Simulation summary

Within LAK on r2SCAN geometries, an O atom (bonded to 2 In, 1 Ga and 1 Zn; 3.13 Å from the defect) at interstitial H (charge -1; as a hydroxyl; nearest metals Ga at 2.3 Å, Ga at 2.4 Å, Zn at 2.4 Å, In at 2.6 Å and Zn at 2.7 Å) in amorphous InGaZnO4 (remark: such values missed their lab check; a learned potential made the glass; it may ionize in a larger cell; metals trap two of the electrons, and in HSE06 such forms are almost never as stable as charge +1; includes a lasting rearrangement of the glass) is found to have a ¹⁷O QCC (C_Q) of -2.76 MHz.